Within r2SCAN, the recoil ejection of MgF from the surface of initially bare MgO(100), then modified (O replaced by 2 F: 11.4 per nm²) (kick along the outward normal to the group MgF as a whole with ligands that it shared with its neighbours, which has 4 Mg-F and 1 F-Mg bonds to the surface and whose Mg lies 0.45 Å below the highest atom, 1.41 nm² cell at 0 K) is found to have a ⟨d(Mg-F)⟩ to the surface before the kick of 1.96 Å, a r(F–Mg) of the bond to the substrate prior to the kick of 1.87 Å, a length of the group's internal Mg-F bond before the kick of 1.86 Å, a summed Bader atomic charges of the moiety before the momentum kick of 0.86 e, a pre-kick Bader charge of the kicked Mg of 1.71 e and a mean Bader charge on the bonded F neighbors before the kick of -0.87 e.